We ran r²SCAN on the (010) surface of Mg2SeS (space group Pna21) and found that its surface energy is 0.57 J/m2.

When Fe5Al4 (space group I4/mmm) is calculated with r²SCAN, the calculated band gap is 0.00 eV.

When the (11$\bar{2}$0) surface plane of Fe$_3$Co$_4$Si (space group R$\bar{3}$m, rhombohedral) is calculated with r²SCAN, the surface energy is 2.52 J/m2.

When the (11$\bar{2}$) surface plane of FeCo$_4$Ga (space group C2/m, monoclinic) is calculated with r²SCAN, the work function is 4.73 eV.

When In$_3$GaO$_6$ (space group R$\bar{3}$, rhombohedral) is calculated with HSE06, the calculated band gap is 3.00 eV.

We ran r2SCAN+rVV10 on In$_2$SbAs (space group I$\bar{4}$2d, tetragonal) and found that its free path beyond which half of the heat is carried at 300 K by the Boltzmann equation in r2SCAN is 422.4 nm and its share of the heat-carrying phonons' scattering that is by four-phonon collisions at 300 K by the Boltzmann equation in r2SCAN is 18.5 %.

When Ba$_2$UO$_5$ (space group C2/c, monoclinic) is calculated with r²SCAN, the lattice thermal conductivity in its best direction at 300 K by the Boltzmann equation in r2SCAN is 4.09 W/(m K).

When InAlSeS$_2$ (space group P6$_1$, hexagonal) is calculated with HSE06, the formation energy is -0.92 eV/atom.